Simulation summary

Formula	Space group	Functional	Result
Ba3GaN3	P63/m	HSE06	lattice thermal conductivity along a at 300 K by the Boltzmann equation in HSE06 1.73 W/(m K); lattice thermal conductivity along b at 300 K by the Boltzmann equation in HSE06 1.73 W/(m K); lattice thermal conductivity along c at 300 K by the Boltzmann equation in HSE06 3.18 W/(m K); free path beyond which half of the heat is carried at 300 K by the Boltzmann equation in HSE06 21.1 nm; mean lattice thermal conductivity with one isotope of each element at 300 K by the Boltzmann equation in HSE06 2.22 W/(m K); share of the heat-carrying phonons' scattering that is by four-phonon collisions at 300 K by the Boltzmann equation in HSE06 10.5 %
tetragonal TiGe2O6	P42/mnm	r2SCAN+U	formation energy -2.4 eV/atom
Cs3ErO3	C2/m	r2SCAN+rVV10	volume 26 Å³/atom
orthorhombic Pd4Au3 intermetallic	Immm	r2SCAN	density 15.08 g/cm³; energy above competing phases 12 meV/atom; cohesive energy 3.89 eV/atom; states at Fermi level 0.93 per eV per atom